Computed values

* tin dioxide (SnO2) (P3221): DFT-r2SCAN (remark: doubtful: it includes the strain energy of another functional's geometry) total energy with respect to the P6222 structure -85.31 meV per atom
* titanium dioxide (TiO2) (P3221): AM05 (remark: doubtful: it includes the strain energy of another functional's geometry) total energy with respect to the P6222 structure 0.01 meV per atom